DFT results

orthorhombic C6H2CaO4S (Pbcm) was studied in r²SCAN+rVV10 shifted to the HSE06 gap, where its onset of direct absorption at 1 per μm equals 3.72 eV, its calculated onset above band gap equals 0.05 eV, its onset of direct absorption at 10 per μm equals 3.99 eV, its direct absorption at 589 nm equals 0.00 per μm and its efficiency of an ideal solar cell 0.5 μm thick by direct absorption equals 0.5 %.

triclinic MnCaP2O7 (P-1) was studied in r²SCAN+U, where its electron mass (at 11° from [1−10]) equals 0.49 m_e, its electron mass (at 15° from c) equals 0.53 m_e and its electron mass (at 18° from [11−1]) equals 0.58 m_e.

Within r2SCAN, monoclinic Cu2Pd2Ba3 (C2/m) is found to have an elastic constant (C46) of -1.0 GPa.

Within r²SCAN+rVV10 shifted to the HSE06 gap, CsAuSeS2 (C2/c) is found to have a refractive index at long wavelengths of 2.36, an electronic permittivity of 5.56, a refractive index at 589 nm of 2.54, a birefringence at long wavelengths of 0.286, a birefringence at 589 nm of 0.380 and an onset of direct absorption at 1 per μm of 2.73 eV.